Calculated properties

TbFe4B (P6/mmm) | DFT (r2SCAN) (remark: 4f moments left out) | highest magnetic moment on any atom: 2.79 μB | μ$_{0M}$: 1.24 T | magnitude of the spin polarization at the Fermi level: 11 % | E(lowest non-FM order) − E(FM): 25 meV per magnetic atom